| Compound | Symmetry | System | Theory | Remark | WF [eV] |
|---|---|---|---|---|---|
| La3IrPd2Sn3 | P-62m | (10-10) surface plane, t_film = 13.1 Å | r²SCAN | - | 2.60 |
| Pd6AuZn2 | Fmmm | (001) surface plane, t_film = 12.0 Å | HSE | - | 4.89 |
| O3-type sodium titanium disulfide | - | (11-20) surface plane, t_film = 13.9 Å | LDA | - | 3.90 |
| FeNiSe4 | P21/c | (010) surface plane, t_film = 11.6 Å | GGA-PBEsol | - | 4.77 |
| Hf3Pt2PdZnIn2 | - | (010) film, about 13 Å thick ({10-10} on the underlying hexagonal axes) | MS-B86bl | - | 4.15 |
| ZrTaC | - | (110)-oriented film, film thickness ~9 Å, plane indexed on the ordered lattice, B replacing the outermost C atoms | HSE | - | 3.22 |
| Fe7Co2 | P-3m1 | (10-10) surface plane, t_film = 13.7 Å | HSE | - | 4.20 |
| Ti2PtNi2 | - | (100)-oriented film, film thickness ~10 Å, plane indexed on the ordered lattice, Fe replacing the outermost Ni atoms | r²SCAN | doubtful | 3.98 |
| Sc3PdAl3Si2 | P-62m | (10-10) surface plane, t_film = 22.8 Å | r²SCAN+D3(BJ) | - | 3.29 |
| La3GeN | - | (100)-oriented film, film thickness ~10 Å, plane indexed on the ordered lattice | PBEsol+SOC | - | 2.07 |
| YNiGe3 | Cmmm | (100) surface plane, t_film = 4.0 Å | r²SCAN | - | 4.41 |
| MgSnP | - | (100)-oriented film, film thickness ~9 Å, plane indexed on the ordered lattice, In replacing the outermost Mg atoms | HSE | doubtful: this k-mesh is coarse for a metal | 4.29 |